{"compound": "isolated S⁰–Lu⁰ atom pair", "system": "lowest electronic state found, classical scattering by the repulsive part of the potential, by centre-of-mass energy", "method": "scalar-relativistic LDA", "remark": "not checked against measurements", "momentum-transfer cross section (at 100 eV) [Å²]": 3.93, "momentum-transfer cross section (at 300 eV) [Å²]": 2.45, "momentum-transfer cross section (at 1000 eV) [Å²]": 1.29, "momentum-transfer cross section (at 3000 eV) [Å²]": 0.666}
{"compound": "an isolated pair of neutral Cd and Os atoms", "system": "lowest electronic state found, classical scattering by the repulsive part of the potential, by centre-of-mass energy", "method": "scalar-relativistic r2SCAN", "remark": "not checked against measurements", "momentum-transfer cross section (at 100 eV) [Å²]": 5.44, "momentum-transfer cross section (at 300 eV) [Å²]": 3.52, "momentum-transfer cross section (at 1000 eV) [Å²]": 2.05, "momentum-transfer cross section (at 3000 eV) [Å²]": 1.17}
{"compound": "isolated He⁰–Tl⁰ atom pair", "system": "lowest electronic state found, classical scattering by the repulsive part of the potential, by centre-of-mass energy", "method": "scalar-relativistic ωB97M-V", "remark": "not checked against measurements", "momentum-transfer cross section (at 100 eV) [Å²]": 1.93, "momentum-transfer cross section (at 300 eV) [Å²]": 0.984, "momentum-transfer cross section (at 1000 eV) [Å²]": 0.422, "momentum-transfer cross section (at 3000 eV) [Å²]": 0.168}
{"compound": "isolated O⁰–Te⁰ atom pair", "system": "lowest electronic state found, classical scattering by the repulsive part of the potential, by centre-of-mass energy", "method": "scalar-relativistic Hartree-Fock", "remark": "not checked against measurements", "momentum-transfer cross section (at 100 eV) [Å²]": 3.21, "momentum-transfer cross section (at 300 eV) [Å²]": 1.90, "momentum-transfer cross section (at 1000 eV) [Å²]": 0.919, "momentum-transfer cross section (at 3000 eV) [Å²]": 0.417}
{"compound": "isolated Ar⁰–Nb⁰ atom pair", "system": "lowest electronic state found, classical scattering by the repulsive part of the potential, by centre-of-mass energy", "method": "scalar-relativistic ωB97M-V", "remark": "not checked against measurements", "momentum-transfer cross section (at 100 eV) [Å²]": 4.18, "momentum-transfer cross section (at 300 eV) [Å²]": 2.48, "momentum-transfer cross section (at 1000 eV) [Å²]": 1.25, "momentum-transfer cross section (at 3000 eV) [Å²]": 0.598}
{"compound": "an isolated pair of neutral As and Xe atoms", "system": "lowest electronic state found, classical scattering by the repulsive part of the potential, by centre-of-mass energy", "method": "scalar-relativistic LDA", "remark": "not checked against measurements", "momentum-transfer cross section (at 100 eV) [Å²]": 5.17, "momentum-transfer cross section (at 300 eV) [Å²]": 3.16, "momentum-transfer cross section (at 1000 eV) [Å²]": 1.74, "momentum-transfer cross section (at 3000 eV) [Å²]": 0.908}
{"compound": "an isolated pair of neutral C and As atoms", "system": "lowest electronic state found, classical scattering by the repulsive part of the potential, by centre-of-mass energy", "method": "scalar-relativistic CCSD(T)", "remark": "not checked against measurements", "momentum-transfer cross section (at 100 eV) [Å²]": 2.28, "momentum-transfer cross section (at 300 eV) [Å²]": 1.25, "momentum-transfer cross section (at 1000 eV) [Å²]": 0.575, "momentum-transfer cross section (at 3000 eV) [Å²]": 0.242}
{"compound": "isolated Sr⁰–Mo⁰ atom pair", "system": "lowest electronic state found, classical scattering by the repulsive part of the potential, by centre-of-mass energy", "method": "scalar-relativistic PBE0", "remark": "not checked against measurements", "momentum-transfer cross section (at 100 eV) [Å²]": 4.79, "momentum-transfer cross section (at 300 eV) [Å²]": 3.07, "momentum-transfer cross section (at 1000 eV) [Å²]": 1.67, "momentum-transfer cross section (at 3000 eV) [Å²]": 0.865}
{"compound": "isolated Na⁰–Si⁰ atom pair", "system": "lowest electronic state found, classical scattering by the repulsive part of the potential, by centre-of-mass energy", "method": "scalar-relativistic LDA", "remark": "not checked against measurements", "momentum-transfer cross section (at 100 eV) [Å²]": 2.33, "momentum-transfer cross section (at 300 eV) [Å²]": 1.32, "momentum-transfer cross section (at 1000 eV) [Å²]": 0.557, "momentum-transfer cross section (at 3000 eV) [Å²]": 0.221}
{"compound": "an isolated pair of neutral In atoms", "system": "lowest electronic state found, classical scattering by the repulsive part of the potential, by centre-of-mass energy", "method": "scalar-relativistic Hartree-Fock", "remark": "not checked against measurements", "momentum-transfer cross section (at 100 eV) [Å²]": 5.50, "momentum-transfer cross section (at 300 eV) [Å²]": 3.60, "momentum-transfer cross section (at 1000 eV) [Å²]": 2.00, "momentum-transfer cross section (at 3000 eV) [Å²]": 1.09}
{"compound": "system of two uncharged K atoms in free space", "system": "lowest electronic state found, classical scattering by the repulsive part of the potential, by centre-of-mass energy", "method": "scalar-relativistic PBE0", "remark": "not checked against measurements", "momentum-transfer cross section (at 100 eV) [Å²]": 3.83, "momentum-transfer cross section (at 300 eV) [Å²]": 2.08, "momentum-transfer cross section (at 1000 eV) [Å²]": 0.938, "momentum-transfer cross section (at 3000 eV) [Å²]": 0.406}
{"compound": "isolated H⁰–Na⁰ atom pair", "system": "lowest electronic state found, classical scattering by the repulsive part of the potential, by centre-of-mass energy", "method": "scalar-relativistic MP2", "remark": "not checked against measurements", "momentum-transfer cross section (at 100 eV) [Å²]": 0.466, "momentum-transfer cross section (at 300 eV) [Å²]": 0.184, "momentum-transfer cross section (at 1000 eV) [Å²]": 0.0525}